Computed values

crystal	case	functional	remark	result
GaN(0001), with three Cl for every four top Ga atoms	one impact of a neutral 25 eV Ne atom, incident at 90° to the surface plane, undeflected path 1.42 Å from Cl and 0.16 Å from Ga, respectively 1.8 Å above and 0.1 Å below the highest host atom, depth positive below that atom, target temperature 0 K	r2SCAN molecular dynamics	one trajectory, not a mean	ΔE_pot(t = 0.8 fs) -0.01 eV; ΔE_pot(t = 5 fs) 0.10 eV; ΔE_pot(t = 9.3 fs) 0.99 eV; ΔE_pot(t = 13.7 fs) 4.07 eV; ΔE_pot(t = 18.5 fs) 5.46 eV; ΔE_pot(t = 23.5 fs) 3.87 eV
pristine TiN(100) after an uptake of 11.2 F atoms nm⁻²	recoil ejection of F from the surface, 6.43 eV F recoil perpendicular to and away from the surface, outermost site, 1 F–Ti surface bond, cell area 0.71 nm², 0 K, one run	r2SCAN molecular dynamics	-	ΔE_pot(t = 7.01 fs) 1.71 eV; ΔE_pot(t = 15.71 fs) 3.51 eV; ΔE_pot(t = 25.03 fs) 4.56 eV; ΔE_pot(t = 39.22 fs) 5.22 eV; ΔE_pot(t = 55.82 fs) 5.48 eV
bare Ru(0001)	one impact of a neutral 35 eV Ar atom, incident along the normal, aimed at a point 0.1 Å from the middle of the widest gap between the top atoms, on a line that passes 1.46 Å from Ru at the top and 1.58 Å from Ru at the top, slab at 0 K, depths below the host's highest atom, negative above it	r2SCAN molecular dynamics	one trajectory, not a mean	ΔE_pot(t = 41 fs) 15.93 eV; ΔE_pot(t = 107.2 fs) 23.71 eV; ΔE_pot(t = 129.7 fs) 21.65 eV; ΔE_pot(t = 150.2 fs) 18.33 eV; ΔE_pot(t = 189.5 fs) 19.14 eV; ΔE_pot(t = 232.4 fs) 20.48 eV
bare Pt(111)	one impact of a neutral 6.8 eV Xe atom, incident at 45° from the normal, on a line that passes 1.30 Å from Pt at the top and 0.93 Å from Pt at the top, slab at 0 K, depths below the host's highest atom, negative above it	r2SCAN molecular dynamics	one trajectory, not a mean	ΔE_pot(t = 403.5 fs) 1.01 eV